DFT results

[r2SCAN+rVV10] beta-UO₂(OH)₂: density = 5.91 g/cm³, energy above competing phases = 13 meV/atom, cohesive energy = 5.46 eV/atom; vs lab value: density = 5.67 g/cm³ (β)
[r2SCAN+D4] Lu₂Te₃ (#12): density = 7.35 g/cm³, energy above competing phases = 51 meV/atom; vs lab value: Lu2Te3 (Fddd): density = 7.8 g/cm³
[r2SCAN] Ti₂TaC₂N (#164): density = 8.48 g/cm³, energy above competing phases = 14 meV/atom, cohesive energy = 7.46 eV/atom, states at Fermi level = 0.33 per eV per atom
[r2SCAN] Pd₂GeSi (#11): density = 8.41 g/cm³, energy above competing phases = 45 meV/atom, cohesive energy = 4.65 eV/atom, states at Fermi level = 0.25 per eV per atom
[r2SCAN] wurtzite GaP (#186): density = 4.13 g/cm³, energy above competing phases = 10 meV/atom, cohesive energy = 3.63 eV/atom; vs lab value: GaP (sphalerite, F-43m): cohesive energy = 168.8 kcal/mol, or 3.6599 eV per atom (heat of atomization from formation and evaporation heats); GaP (zincblende, F-43m): density = 4.129 g/cm³
[r2SCAN] GaTaO4 (C2/m): density = 7.01 g/cm³, energy above competing phases = 11 meV/atom, cohesive energy = 6.37 eV/atom
[r2SCAN] Cu₂WTe₄ (#121): density = 6.65 g/cm³, energy above competing phases = 12 meV/atom, cohesive energy = 3.64 eV/atom
[r2SCAN] Li₂Hf₆Os₅Cu₂Sb₆ (#5): density = 12.50 g/cm³, energy above competing phases = 103 meV/atom, cohesive energy = 5.43 eV/atom
[r2SCAN+U] CoPdO₂ (#12): density = 7.55 g/cm³, energy above competing phases = 161 meV/atom
[vdW-DF3-opt2] Nb₄Si₂S₈Cl₃F₃ (#160): density = 3.32 g/cm³, energy above competing phases = 50 meV/atom, states at Fermi level = 0.31 per eV per atom
[r2SCAN] Nd2CuO4-type La₂PdO₄: density = 7.16 g/cm³, energy above competing phases = 41 meV/atom, cohesive energy = 6.14 eV/atom; vs lab value: density = 7.177 g/cm³ (powder, X-ray)
[r2SCAN+U] Al₃VO₆ (#12): density = 3.84 g/cm³, energy above competing phases = 30 meV/atom